- TiAlN in I-4m2, zirconium substituting for titanium (Zr_Ti), 1 out of 10: r²SCAN c-axis length 8.104 Å, average distance from the impurity site to the 3 nearest atoms 2.250 Å, relative change in volume per atom 2.867 %
- Nb3Te4 in P63/m, bismuth substituting for niobium (Bi_Nb), 1 out of 12: r²SCAN c-axis length 3.724 Å, average distance from the impurity site to the 8 nearest atoms 3.123 Å, relative change in volume per atom 4.323 %